Calculations on SnPbSi3Ge5 (space group P1, triclinic) with DFT-PBEsol yield an enthalpy of mixing ΔH_mix from the C2 end members Sn2Si3Ge5 and Pb2Si3Ge5 of 0.850 meV per atom.